DFT results

## ferroelectric orthorhombic hafnium(IV) oxide, H–Al defect pair (H_i–Al_Hf), charge +1, spin 1/2, about C1 symmetry, nucleus: H with 1 O at 0.98 Å and 1 Hf at 2.45 Å, part of the defect, 3.33 Å from the atom with the most spin
DD-PBE0 on HSE06 geometries results
remark: a lower, rearranged state exists; the electron may be partly the host's own
isotropic ¹H hyperfine coupling a: 0.33 MHz
axial ¹H hyperfine coupling b (A∥ = a + 2b): 1.92 MHz
net spin on the atom (in its Voronoi cell): 0.002 electrons

## cubic diamond (carbon), H–Mg defect pair (H_i–Mg_C), charge 0, spin 1/2, about Cs symmetry, nucleus: H with 1 C at 1.04 Å and 1 Mg at 1.56 Å, part of the defect, 2.41 Å from the atom with the most spin
r²SCAN on HSE06 geometries results
isotropic ¹H hyperfine coupling a: -0.87 MHz
axial ¹H hyperfine coupling b (A∥ = a + 2b): -3.23 MHz
net spin on the atom (in its Voronoi cell): 0.011 electrons

## hafnium zirconate (Pc), H–Al defect pair (H_i–Al_Hf), polar orthorhombic phase, Hf and Zr in alternate (001) planes, charge -1, spin 1/2, about C1 symmetry, nucleus: H with 1 O at 0.98 Å and 1 Zr at 2.46 Å, part of the defect, 3.0 Å from the atom with the most spin
r²SCAN on HSE06 geometries results
remark: this charge is never the stable one
isotropic ¹H hyperfine coupling a: 3.42 MHz
axial ¹H hyperfine coupling b (A∥ = a + 2b): 1.43 MHz
net spin on the atom (in its Voronoi cell): 0.002 electrons

## magnesium monoxide, H–Ga defect pair (H_i–Ga_Mg), charge -1, spin 1/2, about C3v symmetry, nucleus: H with 1 Ga at 1.61 Å and 3 Mg at 1.84 Å, part of the defect, 1.61 Å from the atom with the most spin
DD-PBE0 on HSE06 geometries results
remark: this charge is never the stable one
isotropic ¹H hyperfine coupling a: 192 MHz
axial ¹H hyperfine coupling b (A∥ = a + 2b): 1.47 MHz
net spin on the atom (in its Voronoi cell): 0.095 electrons

## α-quartz germanium(IV) oxide (P3121), H–Al defect pair (H_i–Al_Ge), charge +1, spin 1/2, about C1 symmetry, nucleus: H with 1 O at 0.99 Å, part of the defect, 3.78 Å from the atom with the most spin
PBEsol on HSE06 geometries results
remark: HSE06, which gave the structure, may spread the hole too far
isotropic ¹H hyperfine coupling a: -0.24 MHz
axial ¹H hyperfine coupling b (A∥ = a + 2b): 0.94 MHz
net spin on the atom (in its Voronoi cell): 0.000 electrons

## aluminium nitride, H–Zn defect pair (H_i–Zn_Al), charge +1, spin 1/2, about Cs symmetry, nucleus: H with 1 N at 1.01 Å and 1 Zn at 1.85 Å, part of the defect, 2.64 Å from the atom with the most spin
DD-PBE0 on HSE06 geometries results
isotropic ¹H hyperfine coupling a: 2.41 MHz
axial ¹H hyperfine coupling b (A∥ = a + 2b): 1.76 MHz
net spin on the atom (in its Voronoi cell): -0.004 electrons

## BN (F-43m), vacancy of B next to interstitial H, charge 0, spin 1, about C3v symmetry, nucleus: H with 1 N at 1.02 Å, part of the defect, 2.02 Å from the atom with the most spin
r²SCAN on HSE06 geometries results
isotropic ¹H hyperfine coupling a: 0.76 MHz
axial ¹H hyperfine coupling b (A∥ = a + 2b): 0.31 MHz
net spin on the atom (in its Voronoi cell): 0.028 electrons

## cubic Y2O3 (Ia-3), vacancy of Y next to interstitial H, charge -1, spin 1/2, on the Y site with 6 O at a mean 2.28 Å, about C1 symmetry, nucleus: H with 1 O at 0.97 Å, part of the defect, 3.84 Å from the atom with the most spin
PBEsol on HSE06 geometries results
remark: this charge is never the stable one
isotropic ¹H hyperfine coupling a: -0.04 MHz
axial ¹H hyperfine coupling b (A∥ = a + 2b): 1.01 MHz
net spin on the atom (in its Voronoi cell): -0.001 electrons

## hexagonal lanthanum sesquioxide, H–Hf defect pair (H_i–Hf_La), charge -1, spin 1/2, about Cs symmetry, nucleus: H with 1 Hf at 2.10 Å and 4 La at 2.53 to 2.90 Å, part of the defect, 5.99 Å from the atom with the most spin
DD-PBE0 on HSE06 geometries results
remark: a lower, rearranged state exists; the cell is far too small for this state
isotropic ¹H hyperfine coupling a: 4.11 MHz
axial ¹H hyperfine coupling b (A∥ = a + 2b): 0.36 MHz
net spin on the atom (in its Voronoi cell): 0.002 electrons

## gallium monoarsenide, H–Si defect pair (H_i–Si_Ga), charge +1, spin 1/2, about C3v symmetry, nucleus: H with 1 Si at 1.54 Å and 1 As at 1.86 Å, part of the defect, 1.86 Å from the atom with the most spin
HSE06 hybrid DFT results
remark: this charge is never the stable one
isotropic ¹H hyperfine coupling a: -42.0 MHz
axial ¹H hyperfine coupling b (A∥ = a + 2b): 21.8 MHz
net spin on the atom (in its Voronoi cell): 0.136 electrons
net s spin on the atom (in its PAW sphere): -0.010 electrons
net p spin on the atom (in its PAW sphere): 0.012 electrons